Simulation summary

We ran r2SCAN on UZrPN2 (P3m1, No. 156) and found that its atomic volume is 15.5 Å^3/atom. We ran r2SCAN on ordered LaMg1.5Zn1.5 (R3m, No. 160) and found that its atomic volume is 23.0 Å^3/atom.